Simulation summary

| formula | system | method | lattice constant a [Å] | lattice constant c [Å] | density [g/cm³] | mean distance to the nearest neighbour [Å] | shortest distance from Si to its first shell of neighbours [Å] | longest distance from Si to its first shell of neighbours [Å] |
|---|---|---|---|---|---|---|---|---|
| wurtzite Si0.5Ge0.5 | ε_[0001] = -2.4%, uniaxial | GGA-PBE | 3.966 | 6.370 | 3.856 | 2.406 | 2.406 | 2.418 |